First-principles data

Formula  Space group  Case  Method  Remark  Result
BiNa3O6Zn2  C2/m  -  DFT-r2SCAN  -  volume 11.6 Å³ per atom
MgNa2Sn  P63/mmc  -  DFT-r2SCAN  -  net magnetic moment 0.00 μB per atom
LuIrPtSi2  P4/nmm  -  DFT-r2SCAN  -  volume 16.4 Å³ per atom
realgar (As4S4)  P21/c  (011) surface  r2SCAN+rVV10  -  surface energy 0.17 J/m²
CuLi3N2Sr  I41md  -  DFT-HSE06  -  calculated band gap 1.34 eV
TbNi12B6  R-3m  -  DFT-r2SCAN  4f levels left out  calculated band gap 0.00 eV
CaCu5-type LaNi5 (10-10)  P6/mmm  -  DFT-r2SCAN  -  surface energy 1.84 J/m²
Na2CoGaO4  Pc  -  DFT-HSE06  -  formation energy -1.68 eV per atom
Ca3TeO6  P21/c  -  r2SCAN+rVV10  -  volume 12.8 Å³ per atom
NaC2H3N4·2H2O  Pnma  -  DFT-HSE06  -  calculated least direct gap 6.36 eV
AlSb2Ti5 (100)  I4/mcm  -  DFT-r2SCAN  -  work function 4.19 eV
Al6Cu6Mg  Immm  -  DFT-r2SCAN  -  bulk modulus 120 GPa